Cd7SSe4Te2 in R-3m, rhombohedral
functional: MACE-MPA-0 (machine-learned potential)
bulk modulus B_0: 51 GPa

HfRb4Se4 in I-42m, tetragonal, biaxially strained by +1.5% in the (001) plane
functional: hybrid DFT (HSE06)
mean atomic volume: 52.1 Å3/atom